{"formula": "β-Si3N4(0001) with 6.0 OH and 6.0 NH per nm², carrying the product of Mo(CO)6 → Mo(CO)5* + CO", "case": "H2 adsorbed, surface cell area 1.50 nm²", "xc": "r2SCAN+rVV10", "remark": "the slab has a lower form", "minimum distance between hydrogen atoms of the molecule and surface hydrogen atoms [angstrom]": 2.44, "total Bader charge of the adsorbed molecule [e]": 0.01}
{"formula": "methylated a-SiO2 (SiOCH model) with 2.8 Si-CH3 and 1.4 OH per nm²", "case": "bis(cyclopentadienyl)dimethylhafnium adsorbed, surface cell area 1.45 nm²", "xc": "r2SCAN+rVV10", "remark": "one patch of a glass that a learned potential made; the slab may have a lower form", "minimum distance between hydrogen atoms of the molecule and surface hydrogen atoms [angstrom]": 1.82, "total Bader charge of the adsorbed molecule [e]": 0.02}
{"formula": "AlN(0001) fully covered by NH2 and NH3 in a 3:1 ratio, one per top Al site", "case": "aniline adsorbed, surface cell area 1.00 nm²", "xc": "r2SCAN+rVV10", "remark": "the polar slab has an unscreened field", "minimum distance between hydrogen atoms of the molecule and surface hydrogen atoms [angstrom]": 2.30, "total Bader charge of the adsorbed molecule [e]": 0.02}
{"formula": "O-terminated TiN(111) with 1 ML O on the sites of the next N layer and H on 1/3 of the O atoms", "case": "H2 adsorbed, surface cell area 0.93 nm²", "xc": "r2SCAN+rVV10", "minimum distance between hydrogen atoms of the molecule and surface hydrogen atoms [angstrom]": 2.23, "total Bader charge of the adsorbed molecule [e]": 0.00}